Computed values

MgCdZn₂O₄ (Pm, No. 6) (+3% isotropic strain within the (100) plane) was studied in DFT-PBE, where its longest center-to-vertex distance in the Zn coordination polyhedron equals 2.035 Å and its out-of-plane strain normal to (100) equals -4.880 %.
Within DFT-PBE, MgZnSi₂N₄ (Pc, No. 7) (+1% isotropic strain within the (001) plane) is found to have a longest center-to-vertex distance in the Zn coordination polyhedron of 2.107 Å and an out-of-plane strain normal to (001) of -0.707 %.
Within DFT-PBEsol, MgZnO₂ (Pmn2₁, No. 31) is found to have a longest center-to-vertex distance in the Zn coordination polyhedron of 1.993 Å.
Within DFT-PBEsol, Mg₅ZnO₆ (C2/m, No. 12) (uniaxial strain ∥ [100]: -2.4%) is found to have a longest center-to-vertex distance in the Zn coordination polyhedron of 2.152 Å and a mean transverse strain ε_trans of 0.656 %.
Zn₂SSe (Cm, No. 8) (-0.5% isotropic strain within the (100) plane) was studied in DFT-PBEsol, where its longest center-to-vertex distance in the Zn coordination polyhedron equals 2.434 Å and its out-of-plane strain normal to (100) equals 0.328 %.